When KNb(BO3)2 [R-3] is calculated with r²SCAN (remark: without LO-TO splitting), the ω_max(Γ) is 1223 cm⁻¹.

When rhombohedral BaPb₃S₄ [R3̄m, no. 166] is calculated with r²SCAN (remark: without LO-TO splitting), the ω_max(Γ) is 244 cm⁻¹.

When Fr2NaYF6 [Fm-3m] is calculated with HSE06 (remark: without LO-TO splitting), the ω_max(Γ) is 450 cm⁻¹.

When trigonal Ba₂AcN₂Cl [P3̄m1, no. 164] is calculated with r2SCAN+rVV10 (remark: without LO-TO splitting), the ω_max(Γ) is 438 cm⁻¹.